Task: estimate the r2SCAN+rVV10 result for the band of the antisymmetric C-H stretch of CH3 bonded to N (the higher in wavenumber of 2 such; one mode per cell) at the reacting site after the step O-H* + (O)2Hf(NEtMe)2* → (O)3Hf(NEtMe)* + HNEtMe (earlier: Hf(NEtMe)4 binds at O-H and loses NEtMe as HNEtMe, then the grafted group loses NEtMe as HNEtMe to another O-H) on a-SiO2 with 4.1 surface OH sites per nm² (supercell cross-section 1.5 nm²) (remark: such values missed their lab check in r2SCAN+rVV10; one small patch, and a learned potential made the glass; the product may have lower forms).
Answer: harmonic vibrational frequency 3093 cm⁻¹, anharmonic wavenumber estimated from a Morse potential 2959 cm⁻¹ and ν̃_harm with H replaced by ²H 2290 cm⁻¹